1. OsAcRa2O6 (Fm-3m): DFT (r2SCAN) net magnetic moment 0.0 μB/atom
2. FeHf6As2 (P-62m): DFT (r2SCAN) net magnetic moment 0.0 μB/atom
3. Cu2La2O5 (Cc): r²SCAN+U net magnetic moment 0.0 μB/atom
4. V3Ni5Sb5 (C2): DFT (r2SCAN) net magnetic moment 0.0 μB/atom
5. V12Zn6MgO24 (P1): r²SCAN+U net magnetic moment 0.0 μB/atom
6. ZrCoC (P-62m): DFT (r2SCAN) net magnetic moment 0.0 μB/atom
7. Tl2Cr2TiSe6 (C2/m): r²SCAN+rVV10 net magnetic moment 0.5 μB/atom
8. TiZr4Sc2 (R3m): DFT (r2SCAN) net magnetic moment 0.1 μB/atom
9. Sc5Sb (P-62m): DFT (r2SCAN) net magnetic moment 0.2 μB/atom
10. AuEu (Pnma): DFT (r2SCAN) net magnetic moment 3.6 μB/atom
11. Zr7Co2Pd2 (Imm2): DFT (r2SCAN) net magnetic moment 0.0 μB/atom
12. KNaPuF6 (P-31c): DFT (r2SCAN) net magnetic moment 0.4 μB/atom